Simulation summary

Compound	Space group	Case	Functional	Remark	Result
trigonal CsTlTaCl₆	P3m1, trigonal	under biaxial strain of +1.5% in the (0001) plane	PBEsol	-	volume 28.8 Å³/atom
trigonal V₂W₇	P3̄m1, trigonal	-	HSE06	doubtful: it includes the strain energy of another functional's geometry	energy of formation -0.09 eV/atom
tetragonal MnFe₈Co₃Pd₄	P4mm, tetragonal	-	HSE06	doubtful	energy of formation -0.27 eV/atom
trigonal CaCd₂AsSb	P3m1, trigonal	-	PET-OMat-S (machine-learned potential)	-	shear modulus (Hill average) 22.09 GPa; Young's modulus (Hill average) 56.64 GPa; elastic constant C11 83.46 GPa; elastic constant C12 33.87 GPa; elastic constant C13 23.67 GPa; elastic constant C33 65.43 GPa